Calculated properties

A C atom (in C8H19N2Ta; bonded to 2 H, N and C; one of 2 alike) of the adsorbed product of the step O-H* + O-Ta(NtBu)(NEt2)2* → (O)2Ta(NtBu)(NEt2)* + HNEt2 (earlier: Ta(NtBu)(NEt2)3 binds at O-H and loses NEt2 as HNEt2) on amorphous InGaZnO4 with 6.9 OH per nm² (coverage 0.86 per nm²) was studied in r²SCAN on r²SCAN+rVV10 geometries (remark: one small patch, and a learned potential made the glass; the surface is metastable, as it has a lower form; the product may have lower forms), where its Bader effective charge of carbon in the ground state equals 0.39 e, its net Bader charge of the core-ionized carbon atom, core-hole charge included equals -0.75 e, its increase in the adsorbate's Bader electron population with the core hole (an overestimate of the charge transfer) equals 0.16 and its full span of initial-state C 1s XPS shifts within the set of like atoms (highest − lowest) equals 0.18 eV. Within DFT-r2SCAN, cleavage through a sheet of interstitial H in the (110) plane of cubic GaAs (space group F4̄3m) (H sheet density 4.4/nm² (1 per primitive cell of the plane), electrically neutral cell, separated between planes spaced 2.00 Å, both halves ending in Ga and As, relaxed surface carrying H after separation) (remark: on a k-mesh that may miss the band edges) is found to have a theoretical band gap Eg of the slab (surface states included) of 0.27 eV. A neutral Cd atom on Ga's site in (2×2) reconstruction of clean GaAs(111)A (A = 1.66 nm² per surface cell) was studied in HSE06-D3(BJ)//r²SCAN+rVV10 (remark: r2SCAN+rVV10 missed its lab check; its electronic state is in doubt), where its segregation energy to the first atomic layer from the fifth (negative values favor segregation) equals -0.62 eV and its E_seg (atomic layer 5 → 3, negative if favorable) equals -0.28 eV. Within rev-vdW-DF2, F_S in a puckered GeS single layer without substrate (remark: not checked against measurements) is found to have a zero-charge formation energy from gaseous F₂ and α-S of -1.21 eV.